Simulation summary

Formula; Space group; Case; experimental value; Theory; Remark; Result
trigonal YSc5N6; P-3m1, No. 164; -; -; r2SCAN; -; V/N 11.9 A^3/atom
HfZr2MoN4; P3m1; -; -; PET-OMat-S (machine-learned potential); without LO-TO splitting; highest Γ-point phonon frequency 612 cm-1
BaSr2CaSe4; P2/m; -3% uniaxial strain along [100]; -; HSE06; -; "lattice constant a 7.475 Å; lattice parameter b 4.483 Å; c 7.781 Å; calculated density 4.512 g/cm³; mean NN distance 3.082 Å; shortest Sr nearest-neighbour distance 3.053 Å"
tetragonal Ta4MoW5; P4/mmm, No. 123; -; -; r2SCAN; -; "calculated density 17.43 g/cm³; mean NN distance 2.772 Å; lattice constant a 3.209 Å; c 16.09 Å; mean bond length between the Mo site and its 8 nearest neighbours 2.747 Å"
RbLiTl2BrCl3; Pm; -; -; PBEsol; without LO-TO splitting; highest Γ-point phonon frequency 347 cm-1
tetragonal Al3NAs2; I-4m2, No. 119; (001) biaxial strain, ε = +4.5%; -; PBEsol; -; "strain energy 29.14 meV per atom; mean in-plane stress σ_∥ (positive = tensile) 5.831 GPa"
monoclinic bismuth ferrite; Pm, No. 6; -; BiFeO3 (rhombohedral R3c): highest zone-centre phonon = 525 cm⁻¹ (bulk sample, E mode, Raman spectroscopy); PBEsol; "not the ground state; without LO-TO splitting"; highest Γ-point phonon frequency 618 cm-1
zinc-blende SiGe; -; external pressure of 4.5 GPa; -; PBEsol; -; V/N 20.2 A^3/atom
tetragonal TiNb3V2Bi2; I4mm, No. 107; -; -; PBEsol; -; bulk elastic modulus 145 GPa
rhombohedral HfCu3Se3S; R3m, No. 160; -; -; PBEsol; -; V/N 21.5 A^3/atom
PtZnAgSb; F-43m; -; -; SevenNet-0 (machine-learned potential); -; lowest optical phonon frequency at Γ (imaginary shown as negative) 39.53 cm-1
monoclinic calcium molybdate; P21/c, No. 14; -; -; HSE06; -; lowest optical phonon frequency at Γ (imaginary shown as negative) 13.45 cm-1
K2BiRuO6; Fm-3m; -; -; SevenNet-0 (machine-learned potential); -; "polycrystalline longitudinal sound velocity 5.448 km/s; polycrystalline shear wave velocity 3.035 km/s; Debye temperature derived from elastic moduli 409.9 K"
hexagonal ScCuSn; P63mc, No. 186; lattice fixed to that of ScPtSn; -; r2SCAN; -; "mean NN distance 2.736 Å; mean bond length between the Cu site and its 7 nearest neighbours 2.753 Å"
orthorhombic V3Ru; Cmcm, No. 63; lattice fixed to that of Ti3Ru; -; mBEEF; -; average DOS within approximately ±0.2 eV of the Fermi level 0.697 states/eV per atom
trigonal ScCu2GaO4; P-3m1, No. 164; -; -; PBEsol; doubtful; orientationally averaged effective hole mass (harmonic average) 1.041 m_0